Calculated properties

IrGeP (Pmn21), mobile electrons; r²SCAN + spin-orbit coupling (remark: The undoped crystal's own electrons and holes change the coefficient by 10 μV/K or more up to 10¹⁸ per cm³ at 300 K, up to 10²⁰ at 600 K and up to 10²⁰ at 900 K, and the second set's often at heavier doping and lower temperature too. Those values, of which some even have their sign reversed, hang on the gap, and on giving electrons and holes the same relaxation time. r2SCAN usually makes a gap too narrow. HSE06 gives these bands a gap of 0.45 eV); thermopower at room temperature for a doping level of 1e+18 cm⁻³ -143 μV/K; thermopower at room temperature for a doping level of 1e+19 cm⁻³ -314 μV/K; thermopower at room temperature for a doping level of 1e+20 cm⁻³ -154 μV/K; thermopower at room temperature for a doping level of 1e+21 cm⁻³ -41 μV/K
NaCu3Te2 (R-3m), mobile electrons; HSE06 + spin-orbit coupling; thermopower at room temperature for a doping level of 1e+18 cm⁻³ -231 μV/K; thermopower at room temperature for a doping level of 1e+19 cm⁻³ -82 μV/K; thermopower at room temperature for a doping level of 1e+20 cm⁻³ -83 μV/K
Ca2InVO6 (P21/c), mobile electrons; r²SCAN + spin-orbit coupling; thermopower at room temperature for a doping level of 1e+18 cm⁻³ -659 μV/K; thermopower at room temperature for a doping level of 1e+19 cm⁻³ -462 μV/K; thermopower at room temperature for a doping level of 1e+20 cm⁻³ -276 μV/K; thermopower at room temperature for a doping level of 1e+21 cm⁻³ -137 μV/K
brushite (CaHPO4·2H2O), mobile electrons; r²SCAN + spin-orbit coupling; thermopower at room temperature for a doping level of 1e+18 cm⁻³ -406 μV/K; thermopower at room temperature for a doping level of 1e+19 cm⁻³ -215 μV/K; thermopower at room temperature for a doping level of 1e+20 cm⁻³ -69 μV/K
Zn6VO4(PO4)3 (P1), mobile electrons; r²SCAN + spin-orbit coupling (remark: The electrons are so heavy that they may hop rather than move in bands, which the calculation assumes); thermopower at room temperature for a doping level of 1e+18 cm⁻³ -730 μV/K; thermopower at room temperature for a doping level of 1e+19 cm⁻³ -532 μV/K; thermopower at room temperature for a doping level of 1e+20 cm⁻³ -333 μV/K; thermopower at room temperature for a doping level of 1e+21 cm⁻³ -128 μV/K
ordered Mg0.5Zn0.5S (Pmc21), mobile electrons; r²SCAN + spin-orbit coupling; thermopower at room temperature for a doping level of 1e+18 cm⁻³ -314 μV/K; thermopower at room temperature for a doping level of 1e+19 cm⁻³ -137 μV/K; thermopower at room temperature for a doping level of 1e+20 cm⁻³ -36 μV/K
rock-salt barium sulphide (Fm-3m), mobile electrons; r²SCAN + spin-orbit coupling; thermopower at room temperature for a doping level of 1e+18 cm⁻³ -503 μV/K; thermopower at room temperature for a doping level of 1e+19 cm⁻³ -307 μV/K; thermopower at room temperature for a doping level of 1e+20 cm⁻³ -130 μV/K; thermopower at room temperature for a doping level of 1e+21 cm⁻³ -33 μV/K
AgAl5Te8 (P-42m), mobile electrons; HSE06 + spin-orbit coupling; thermopower at room temperature for a doping level of 1e+18 cm⁻³ -493 μV/K; thermopower at room temperature for a doping level of 1e+19 cm⁻³ -301 μV/K; thermopower at room temperature for a doping level of 1e+20 cm⁻³ -138 μV/K; thermopower at room temperature for a doping level of 1e+21 cm⁻³ -46 μV/K